With HSE06 on r²SCAN geometries, we obtain for an In atom (neighbours O at 2.11, 2.12, 2.15, 2.16 and 2.21 Å; nearest metal Ga at 3.00 Å; 5.48 Å from the defect) at an O vacancy holding one H (charge 0; as H on metal; the missing O was bonded to 2 In and 1 Zn; nearest metals In at 1.6 Å, Zn at 2.4 Å, In at 2.4 Å, Ga at 3.0 Å and In at 3.7 Å) in low-density non-crystalline InGaZnO4 (mass density 4.75 g/cm³) (remark: a learned potential made the glass; it may ionize in a larger cell; this form is never the stable one in HSE06) an integrated s spin density within the atom's PAW sphere of 0.005 electrons, a np↑ − np↓ within the atomic PAW sphere of 0.002 electrons and a d spin density integrated over the atom's PAW sphere of 0.001 electrons.